According to DFT-PBEsol, Ge2SiN4 in Imma, no. 74 (+1.8% shear strain between [001] and [100]) has an electron effective mass m* of 0.40 m0.
According to DFT (LDA), orthorhombic InLiSe2 has an electron effective mass m* of 0.21 m0.
At the DFT-PBE level, thortveitite-type Lu2Si2O7 (on the lattice of Sc2Si2O7) shows an electron effective mass m* of 0.48 m0.
According to r2SCAN+rVV10, TiAl2SrO6 in P4/mmm, no. 123 has an electron effective mass m* of 0.97 m0.
According to DFT (r2SCAN), SiGeAs2O in P21, no. 4 has an electron effective mass m* of 0.38 m0.
At the DFT-PBEsol level, BiNaSe2 in R3m, no. 160 shows an electron effective mass m* of 0.49 m0.
At the vdW-DF2 level, ordered Ga0.5Al0.5N in P3m1, no. 156 (-3% biaxial strain in the (0001) plane) shows an electron effective mass m* of 0.27 m0.
According to DFT-PBEsol, ordered Mg0.4Zn0.6O in Imm2, no. 44 (-1% uniaxial strain along [100]) has an electron effective mass m* of 0.24 m0.
At the DFT-PBEsol level, Ba2BiNbO6 in Fm-3m (remark: doubtful) shows an electron effective mass m* of 0.92 m0.
According to DFT-PBEsol, AlGa2N3 in P3m1, no. 156 has an electron effective mass m* of 0.22 m0.
According to GFN1-xTB (tight binding), B2NP in R3m has an electron effective mass m* of 0.70 m0.
At the PBE+D3 level, Sn2GeSi3N8 in Pm, no. 6 (-1.2% uniaxial strain along [001]) shows an electron effective mass m* of 0.33 m0.
According to DFT-PBEsol, PdNa2C2 in P-3m1, no. 164 (at 10 GPa) has an electron effective mass m* of 0.17 m0.
At the DFT-PBE level, Sc3InAlN5 in Cm shows an electron effective mass m* of 0.46 m0.
At the DFT (LDA) level, ordered Sn0.5Ge0.5S in P4mm, no. 99 (remark: doubtful: the gap is so narrow that the bands may be inverted) shows an electron effective mass m* of 0.25 m0.
At the DFT (r2SCAN) level, W2InCuO8 in P2, no. 3 (+2% uniaxial strain along [001], other dimensions held) shows an electron effective mass m* of 2.12 m0.
Measurements on CaO (phase not stated) at ambient pressure find an electron mass of 0.68 m_e (700 to 800 K, polaron, Hall mobility). According to r2SCAN+D4, lime (CaO) (at 0.5 GPa) has an electron effective mass m* of 0.56 m0.
At the DFT-PBEsol level, MgAg2GeS4 in I-4, no. 82 shows an electron effective mass m* of 0.17 m0.
According to DFT-PBE, ZrRbCsF6 in P-3m1, no. 164 (-1.5% uniaxial strain along [1-100]) (remark: doubtful: the result may have an error that comes from the set-up or the analysis) has an electron effective mass m* of 4.70 m0.
According to r2SCAN+D3(BJ), PbZnNCl in P3m1 has an electron effective mass m* of 0.34 m0.
At the BLYP level, MgLiP in P4/nmm, no. 129 shows an electron effective mass m* of 0.48 m0.
At the mBJ level, Fe2ScAlO6 in R3, no. 146 shows an electron effective mass m* of 5.96 m0.
At the DFT (LDA) level, CdSnO3 in C2/m shows an electron effective mass m* of 0.14 m0.
At the DFT (r2SCAN) level, WZrO5 in Pm, no. 6 (remark: doubtful) shows an electron effective mass m* of 0.77 m0.